- Pd4AuSn in C2/m: PET-OMAD-S (machine-learned potential) lowest q = 0 optical phonon frequency ν_opt (minus sign if imaginary) 96.88 1/cm
- V2GaC in P63/mmc, hexagonal, C-site F, on 1 of 8 sublattice sites: HSE06 hybrid DFT mean density of states in a window of roughly ±0.4 eV centred on EF 0.409 states/eV per atom
- Si2GeSn in P-3m1, trigonal, Ge-site Bi, on 1 of 8 sublattice sites: HSE06 hybrid DFT (remark: doubtful: it includes the strain energy of another functional's geometry) substitution energy E_sub 1.3 eV
- Cs2PdS2 in Immm, orthorhombic: HSE06 hybrid DFT a 3.707 Å, lattice constant b 7.579 Å, c-axis lattice parameter 10.46 Å
- Ga5AlP2As4 in Pmm2, orthorhombic: r2SCAN meta-GGA a 3.959 Å, lattice constant b 3.959 Å, c-axis lattice parameter 16.77 Å
- Y2ZrAs3 in I4/mmm, tetragonal, (110) surface plane, slab thickness = 11.3 Å: HSEsol vacuum work function 3.5 eV
- AsP in P3m1, neutral As vacancy, 36-atom cell: rVV10 mean density of states in a window of roughly ±0.4 eV centred on EF 0.222 states/eV per atom
- Sr2SiO4 (strontium orthosilicate) in Fddd, orthorhombic, (001) surface plane, slab thickness = 9.7 Å: r2SCAN meta-GGA surface energy per unit area 0.8 J/m^2
- Sn2Si3C2Ge3 in C2, monoclinic, Sn-site Ga, on 1 of 6 sublattice sites: HSE06 hybrid DFT calculated gap between the highest occupied and lowest unoccupied levels 0.000 eV
- InTeS in Cmcm, orthorhombic: BEEF-vdW mean density of states in a window of roughly ±0.4 eV centred on EF 0.212 states/eV per atom
- TiCo6Si5 in P2/m, neutral Si vacancy (12-fold site), 48-atom cell: HSE06 hybrid DFT (remark: doubtful) total spin moment per cell 21.46 μB
- RbCdInCl6 in P312, trigonal, neutral interstitial H atom, supercell of 27 atoms: HSE06 hybrid DFT calculated widest DOS gap near the Fermi level EF 2.884 eV, calculated gap between the highest occupied and lowest unoccupied levels 1.133 eV, total spin moment per cell 1 μB, highest spin moment of any atom 0.341 μB